Within GGA-PBEsol, Hf2N4TiZr (P2/m) is found to have a DOS near EF (about ±0.2 eV) of 0.351 states/eV per atom. Within r²SCAN, Li2NO2P (Cmc2_1) (+1% biaxial strain in the (010) plane) is found to have an electron effective mass of 0.58 m₀. As2GaIn3Sb2 (R3m) (+0.5% uniaxial strain along [11-20]) was studied in GGA-PBE, where its unit-cell parameter c equals 43.73 angstrom, its ρ_calc equals 5.322 g/cm3, its mean nearest-neighbour distance equals 2.690 angstrom, its minimum first-shell distance around Ga equals 2.686 angstrom, its first-shell Ga bond distance (max.) equals 2.723 angstrom and its mean transverse strain ε_trans equals -0.147 %. Within r²SCAN, SbSeTh (P4/nmm) is found to have a volume of 26.9 Å³ per atom. Within HSE06@PBE, a sheet of HfS4Zr (+0.8% uniaxial strain along a shortest lattice vector) is found to have a calculated Eg of 2.04 eV. Within GGA-PBE, CsBa2AsBr2 (P-6m2) is found to have a C33 of 38.52 GPa and a C44 of 9.06 GPa. Within GGA-PBEsol, AsS3Tl3 (R3m) (-1% biaxial strain in the (11-20) plane) is found to have a lowest zone-centre optic mode frequency (negative when imaginary) of 22.30 cm-1. Within PW91, a sheet of PtSSe (-1% biaxial strain in its plane) is found to have a calculated Eg of 1.57 eV.